Simulation summary

Sr2BeSiF2 in P63/mmc was studied in r2SCAN+rVV10, where its ρ_calc equals 3.70 g/cm^3, its formation energy with respect to competing phases equals 64 meV/atom and its cohesive energy equals 4.67 eV/atom.
Bi7As9O24 in P1 was studied in r²SCAN, where its ρ_calc equals 6.61 g/cm^3 and its formation energy with respect to competing phases equals 5 meV/atom.
Within r2SCAN+rVV10, Cs5LaBi4Te10 in C2/m is found to have a ρ_calc of 5.91 g/cm^3, a formation energy with respect to competing phases of 5 meV/atom and a cohesive energy of 3.11 eV/atom.
Ta7S12 in P-31m was studied in r2SCAN+rVV10, where its ρ_calc equals 7.84 g/cm^3, its formation energy with respect to competing phases equals 15 meV/atom, its cohesive energy equals 6.26 eV/atom and its electronic DOS g(EF) equals 0.37 per eV per atom.